Computed values

Compound	Space group	System	Method	Remark	Energy relative to the C2 order with 100% unlike pairs [meV/atom]
triclinic Sn2SSeTe2	P1	-	B3PW91	doubtful: it includes the strain energy of another functional's geometry	5.039
monoclinic In2RbCsBr4	C2	C2 atomic arrangement with 67% mixed pairs	HSE06 hybrid DFT	doubtful: it includes the strain energy of another functional's geometry	-2.008
triclinic GaAlK2Se4	P1	-	HSE06 hybrid DFT	-	-0.490
monoclinic YLaSi2O7	C2/m	C2 atomic arrangement with 67% mixed pairs	HSE06 hybrid DFT	-	0.971
triclinic GaAlIn2S4	P1	-	HSE06 hybrid DFT	doubtful: it includes the strain energy of another functional's geometry	-0.517